First-principles data

[r²SCAN] Ba2Ca2As2O (I4/mmm, tetragonal), neutral Ca-on-Ba antisite, 35-atom cell: largest shift of a host atom = 0.159 Å
[HSE] niobium oxydibromide, substitutional Sb on the Nb site in a sheet, 1 in 8: calculated widest gap near the Fermi level = 1.210 eV, calculated gap between filled and empty levels = 1.210 eV
[LDA] ordered YTe0.5Se0.5 (P63/mmc, hexagonal), neutral Te-on-Se antisite, 32-atom cell, from the pure elements (remark: doubtful: it includes the strain energy of another functional's geometry): formation energy = 0.87 eV
[r²SCAN] Ca2AlGeAs (P-1): lattice constant a = 4.271 Å, lattice constant b = 6.599 Å, lattice constant c = 8.739 Å
[HSE] Sr2OsH6 (Fm-3m, cubic): lattice constant a = 7.608 Å, density = 5.604 g/cm³, mean distance to the nearest neighbour = 1.940 Å, shortest distance between two atoms = 1.724 Å
[LDA] Ge2Te3 (R-3m, rhombohedral), (11-20) face, 8.1 Å film: density of states within about 0.2 eV of the Fermi level = 0.308 states/eV per atom
[r²SCAN] Cd3SeTe2 (P-4m2, tetragonal), substitutional I on the Te site (site 2 of 3), 1 in 8: lattice constant a = 4.582 Å, lattice constant c = 19.35 Å, mean distance from the doped site to its 4 nearest neighbours = 3.082 Å, change in volume per atom = 2.557 %
[r²SCAN] Zr5Fe4Rh (P4/mmm, tetragonal), (110) face, 6.7 Å film: mean distance to the nearest neighbour = 2.732 Å, distance between the film's outermost nuclei = 4.708 Å, shortest distance between two atoms = 2.665 Å